Computed values

| formula | case | theory | remark | isotropic ¹⁷O HFCC [MHz] | ¹⁷O anisotropic HFCC A_aniso (A∥ = A_iso + 2A_aniso) [MHz] | eQV_zz/h at the ¹⁷O nucleus [MHz] | η_Q | ∫(ρ↑ − ρ↓) dV over the atom's Voronoi cell [electrons] | s-orbital spin population in the atom's PAW sphere [electrons] |
|---|---|---|---|---|---|---|---|---|---|
| α-quartz silica | boron interstitial, charge +2, spin 1/2, about C1 symmetry, nucleus: O with 2 Si at 1.59 to 1.63 Å, 2.67 Å from the atom with the most spin | HSE06 | this charge is never the stable one | -28.1 | -8.05 | -5.29 | 0.21 | 0.059 | 0.003 |